crystal	space group	theory	result
Ca3SbBrCl2	#123	MGGAC	hole mass (harmonic mean over directions) 0.459 m_e
Hg5CdS2Se4	#1	DFT-PBEsol	energy of formation -0.3 eV/atom